Simulation summary

- O6V2Zr (Pca21, #29): r2SCAN+U (remark: the magnetic order is undecided) largest atomic moment 0.84 μB, magnetisation 0.25 T, lead of parallel spins over the best other order 0.0 meV per magnetic atom
- CoFe5GaGe (P4/mmm, #123): r2SCAN meta-GGA largest atomic moment 2.78 μB, magnetisation 1.78 T, size of the spin polarisation at Fermi level 19 %, lead of parallel spins over the best other order 55 meV per magnetic atom
- CdGe4Th5 (R3m, #160): r2SCAN+rVV10 (remark: the magnetic order is undecided) largest atomic moment 0.06 μB, magnetisation 0.02 T, size of the spin polarisation at Fermi level 43 %
- CoNi8Si2 (Immm): r2SCAN meta-GGA (remark: the magnetic order is undecided) largest atomic moment 2.12 μB, magnetisation 0.00 T, size of the spin polarisation at Fermi level 0.00 %, lead of parallel spins over the best other order -2 meV per magnetic atom
- V2MoSe6 (Cmcm): r2SCAN+rVV10 largest atomic moment 1.01 μB, magnetisation 0.00 T, size of the spin polarisation at Fermi level 0.00 %, lead of parallel spins over the best other order -6 meV per magnetic atom
- As4GaInMn3 (Pm, #6): r2SCAN+rVV10 (remark: the magnetic order is undecided) largest atomic moment 3.85 μB, magnetisation 0.73 T, size of the spin polarisation at Fermi level 9 %, lead of parallel spins over the best other order 0.0 meV per magnetic atom
- CuFe2O2F4 (P42/mnm): r2SCAN+U largest atomic moment 3.94 μB, magnetisation 0.00 T, lead of parallel spins over the best other order -103 meV per magnetic atom
- Mn7SiTa4 (P-3m1, #164): r2SCAN meta-GGA (remark: the magnetic order is undecided) largest atomic moment 2.01 μB, magnetisation 0.08 T, size of the spin polarisation at Fermi level 15 %
- F6PtSTi (Pmmn, #59): r2SCAN+U+rVV10 (remark: the magnetic order is undecided) largest atomic moment 0.37 μB, magnetisation 0.07 T, size of the spin polarisation at Fermi level 71 %, lead of parallel spins over the best other order 0.0 meV per magnetic atom
- Hf2VMn3 (P63/mmc): r2SCAN meta-GGA largest atomic moment 2.58 μB, magnetisation 0.46 T, size of the spin polarisation at Fermi level 12 %
- Fe6O8(OH)2·H2O (C2, #5): r2SCAN+U+rVV10 largest atomic moment 3.93 μB, magnetisation 0.00 T, lead of parallel spins over the best other order -223 meV per magnetic atom
- CrF5Sc (Pnma, #62): r2SCAN+U (remark: the magnetic order is undecided) largest atomic moment 3.07 μB, magnetisation 0.45 T, lead of parallel spins over the best other order 0.0 meV per magnetic atom
- F8NbNi (P21212, #18): r2SCAN+U+rVV10 (remark: the magnetic order is undecided) largest atomic moment 1.00 μB, magnetisation 0.10 T, lead of parallel spins over the best other order 0.0 meV per magnetic atom
- CoS5Sb2Sr (P212121, #19): r2SCAN+rVV10 largest atomic moment 2.40 μB, magnetisation 0.00 T, lead of parallel spins over the best other order -28 meV per magnetic atom
- Fe2NiSn3 (Cmmm): r2SCAN meta-GGA largest atomic moment 2.54 μB, magnetisation 0.00 T, size of the spin polarisation at Fermi level 0.00 %, lead of parallel spins over the best other order -33 meV per magnetic atom
- CuF2Hf (P2/c, #13): r2SCAN meta-GGA (remark: the magnetic order is undecided) largest atomic moment 0.21 μB, magnetisation 0.00 T, size of the spin polarisation at Fermi level 0.00 %, lead of parallel spins over the best other order -1 meV per magnetic atom